Computed values

hydrogen interstitial (H_i) in amorphous Ga-Zn oxide with Ga:Zn = 2:1, 168-atom supercell, sample 5 by DD-PBE0 + transition-state theory with r2SCAN prefactors (remark: a learned potential made the glass; the activation energy is too high, to judge by measurements) → lg(D / cm² s⁻¹) at 100 °C, Fermi level at EC, with trapping at charge -1 -39.9, lg(D / cm² s⁻¹) at 200 °C, Fermi level at EC, with trapping at charge -1 -31.7, lg(D / cm² s⁻¹) at 300 °C, Fermi level at EC, with trapping at charge -1 -26.4, lg(D / cm² s⁻¹) at 400 °C, Fermi level at EC, with trapping at charge -1 -22.6
O-vacancy defect in low-density a-InGaZnO₄ (4.75 g cm⁻³), 168-atom supercell, sample 7 by DD-PBE0 + transition-state theory with r2SCAN prefactors (remark: a learned potential made the glass; not checked against measurements) → lg(D / cm² s⁻¹) at 100 °C, Fermi level at EC, with trapping at charge 0 -48.1, lg(D / cm² s⁻¹) at 200 °C, Fermi level at EC, with trapping at charge 0 -38.5, lg(D / cm² s⁻¹) at 300 °C, Fermi level at EC, with trapping at charge 0 -32.3, lg(D / cm² s⁻¹) at 400 °C, Fermi level at EC, with trapping at charge 0 -27.9
H interstitial in amorphous In-Ga-Zn-O (In:Ga:Zn = 3:2:1), mean value over samples by r2SCAN + transition-state theory (remark: a learned potential made the glass; the activation energy is too high, to judge by measurements) → lg(D / cm² s⁻¹) at 100 °C, Fermi level at EC, with trapping at charge -1 -16.8, lg(D / cm² s⁻¹) at 200 °C, Fermi level at EC, with trapping at charge -1 -13.5, lg(D / cm² s⁻¹) at 300 °C, Fermi level at EC, with trapping at charge -1 -11.4, lg(D / cm² s⁻¹) at 400 °C, Fermi level at EC, with trapping at charge -1 -10.0
interstitial H in amorphous In-Ga-Zn oxide (In:Ga:Zn = 1:1:2), 162-atom sample no. 4 by r2SCAN + transition-state theory (remark: a learned potential made the glass; the activation energy is too high, to judge by measurements) → log10(D [cm²/s]) (q = +1, T = 100 °C) -20.3, log10(D [cm²/s]) (q = +1, T = 200 °C) -16.3, log10(D [cm²/s]) (q = +1, T = 300 °C) -13.7, log10(D [cm²/s]) (q = +1, T = 400 °C) -11.9
hydrogen interstitial (H_i) in amorphous In-Ga oxide with In:Ga = 1:2, 180-atom supercell, sample 8 by r2SCAN + transition-state theory (remark: a learned potential made the glass; the activation energy is too high, to judge by measurements) → log10(D [cm²/s]) (q = +1, T = 100 °C) -22.5, log10(D [cm²/s]) (q = +1, T = 200 °C) -18.0, log10(D [cm²/s]) (q = +1, T = 300 °C) -15.0, log10(D [cm²/s]) (q = +1, T = 400 °C) -12.9
O vacancy in amorphous In–Ga–Zn–O with a cation ratio In:Ga:Zn of 1:4:1, 174-atom supercell, sample 2 by HSE06 + transition-state theory with r2SCAN prefactors (remark: a learned potential made the glass; not checked against measurements) → lg(D / cm² s⁻¹) at 100 °C, Fermi level at EC, with trapping at charge 0 -19.5, lg(D / cm² s⁻¹) at 200 °C, Fermi level at EC, with trapping at charge 0 -15.5, lg(D / cm² s⁻¹) at 300 °C, Fermi level at EC, with trapping at charge 0 -12.9, lg(D / cm² s⁻¹) at 400 °C, Fermi level at EC, with trapping at charge 0 -11.1
hydrogen interstitial (H_i) in amorphous Ga-Zn oxide with Ga:Zn = 5:1, 174-atom supercell, sample 2 by DD-PBE0 + transition-state theory with r2SCAN prefactors (remark: a learned potential made the glass; the activation energy is too high, to judge by measurements) → lg(D / cm² s⁻¹) at 100 °C, Fermi level at EC, with trapping at charge -1 -29.8, lg(D / cm² s⁻¹) at 200 °C, Fermi level at EC, with trapping at charge -1 -23.9, lg(D / cm² s⁻¹) at 300 °C, Fermi level at EC, with trapping at charge -1 -20.1, lg(D / cm² s⁻¹) at 400 °C, Fermi level at EC, with trapping at charge -1 -17.4
O vacancy in amorphous In–Ga–Zn–O with a cation ratio In:Ga:Zn of 1:2:1, 171-atom supercell, sample 6 by DD-PBE0 + transition-state theory with r2SCAN prefactors (remark: a learned potential made the glass; not checked against measurements) → lg(D / cm² s⁻¹) at 100 °C, Fermi level at EC, with trapping at charge 0 -29.3, lg(D / cm² s⁻¹) at 200 °C, Fermi level at EC, with trapping at charge 0 -23.2, lg(D / cm² s⁻¹) at 300 °C, Fermi level at EC, with trapping at charge 0 -19.2, lg(D / cm² s⁻¹) at 400 °C, Fermi level at EC, with trapping at charge 0 -16.4
O vacancy in amorphous In–Ga–Zn–O with a cation ratio In:Ga:Zn of 4:1:1, 174-atom supercell, sample 3 by r2SCAN + transition-state theory (remark: a learned potential made the glass; not checked against measurements) → log10(D [cm²/s]) (q = +2, T = 100 °C) -17.9, log10(D [cm²/s]) (q = +2, T = 200 °C) -14.6, log10(D [cm²/s]) (q = +2, T = 300 °C) -12.5, log10(D [cm²/s]) (q = +2, T = 400 °C) -11.0
hydrogen interstitial (H_i) in amorphous Ga-Zn oxide with Ga:Zn = 1:1, 162-atom supercell, sample 6 by DD-PBE0 + transition-state theory with r2SCAN prefactors (remark: a learned potential made the glass; the activation energy is too high, to judge by measurements) → lg(D / cm² s⁻¹) at 100 °C, Fermi level at EC, with trapping at charge -1 -23.3, lg(D / cm² s⁻¹) at 200 °C, Fermi level at EC, with trapping at charge -1 -18.7, lg(D / cm² s⁻¹) at 300 °C, Fermi level at EC, with trapping at charge -1 -15.7, lg(D / cm² s⁻¹) at 400 °C, Fermi level at EC, with trapping at charge -1 -13.6
an O vacancy in amorphous In2O3, 180-atom sample no. 7 by DD-PBE0 + transition-state theory with r2SCAN prefactors (remark: a learned potential made the glass; not checked against measurements; corrected for the glass's own relaxation) → log10(D [cm²/s]) (q = +2, T = 100 °C) -22.1, log10(D [cm²/s]) (q = +2, T = 200 °C) -17.4, log10(D [cm²/s]) (q = +2, T = 300 °C) -14.3, log10(D [cm²/s]) (q = +2, T = 400 °C) -12.1
O vacancy in amorphous In–Ga–Zn–O with a cation ratio In:Ga:Zn of 1:3:2, 168-atom supercell, sample 8 by DD-PBE0 + transition-state theory with r2SCAN prefactors (remark: a learned potential made the glass; not checked against measurements) → log10(D [cm²/s]) (q = +2, T = 100 °C) -22.5, log10(D [cm²/s]) (q = +2, T = 200 °C) -17.9, log10(D [cm²/s]) (q = +2, T = 300 °C) -14.9, log10(D [cm²/s]) (q = +2, T = 400 °C) -12.9
O vacancy in amorphous In–Ga–Zn–O with a cation ratio In:Ga:Zn of 1:1:4, 156-atom supercell, sample 5 by r2SCAN + transition-state theory (remark: a learned potential made the glass; not checked against measurements; corrected for the glass's own relaxation) → log10(D [cm²/s]) (q = +2, T = 100 °C) -18.4, log10(D [cm²/s]) (q = +2, T = 200 °C) -14.9, log10(D [cm²/s]) (q = +2, T = 300 °C) -12.6, log10(D [cm²/s]) (q = +2, T = 400 °C) -11.0
interstitial hydrogen in amorphous Ga₂O₃, 180-atom supercell, sample 5 by HISS + transition-state theory with r2SCAN prefactors (remark: a learned potential made the glass; the activation energy is too high, to judge by measurements) → log10(D [cm²/s]) (q = +1, T = 100 °C) -21.4, log10(D [cm²/s]) (q = +1, T = 200 °C) -17.2, log10(D [cm²/s]) (q = +1, T = 300 °C) -14.4, log10(D [cm²/s]) (q = +1, T = 400 °C) -12.5
missing oxygen atom in amorphous In-Ga oxide with an In-to-Ga atomic ratio of 1:1, 180-atom supercell, sample 5 by HSE06 + transition-state theory with r2SCAN prefactors (remark: a learned potential made the glass; not checked against measurements) → lg(D / cm² s⁻¹) at 100 °C, Fermi level at EC, with trapping at charge 0 -14.5, lg(D / cm² s⁻¹) at 200 °C, Fermi level at EC, with trapping at charge 0 -11.9, lg(D / cm² s⁻¹) at 300 °C, Fermi level at EC, with trapping at charge 0 -10.1, lg(D / cm² s⁻¹) at 400 °C, Fermi level at EC, with trapping at charge 0 -8.9
missing oxygen atom in amorphous In-Zn oxide with an In-to-Zn atomic ratio of 1:1, 162-atom supercell, sample 1 by HSE06 (relaxed in HSE06) + transition-state theory with r2SCAN prefactors (remark: a learned potential made the glass; not checked against measurements; corrected for the glass's own relaxation) → lg(D / cm² s⁻¹) at 100 °C, Fermi level at EC, with trapping at charge 0 -16.3, lg(D / cm² s⁻¹) at 200 °C, Fermi level at EC, with trapping at charge 0 -13.1, lg(D / cm² s⁻¹) at 300 °C, Fermi level at EC, with trapping at charge 0 -11.1, lg(D / cm² s⁻¹) at 400 °C, Fermi level at EC, with trapping at charge 0 -9.7
interstitial H in amorphous In-Ga-Zn oxide (In:Ga:Zn = 5:1:6), mean over samples by HISS + transition-state theory with r2SCAN prefactors (remark: a learned potential made the glass; the activation energy is too high, to judge by measurements) → log10(D [cm²/s]) (q = +1, T = 100 °C) -16.8, log10(D [cm²/s]) (q = +1, T = 200 °C) -13.5, log10(D [cm²/s]) (q = +1, T = 300 °C) -11.4, log10(D [cm²/s]) (q = +1, T = 400 °C) -9.9
missing oxygen atom in amorphous Ga-Zn oxide with an Ga-to-Zn atomic ratio of 1:2, 156-atom supercell, sample 2 by HSE06 (relaxed in HSE06) + transition-state theory with r2SCAN prefactors (remark: a learned potential made the glass; not checked against measurements; corrected for the glass's own relaxation) → log10(D [cm²/s]) (q = +2, T = 100 °C) -27.1, log10(D [cm²/s]) (q = +2, T = 200 °C) -21.9, log10(D [cm²/s]) (q = +2, T = 300 °C) -18.4, log10(D [cm²/s]) (q = +2, T = 400 °C) -16.0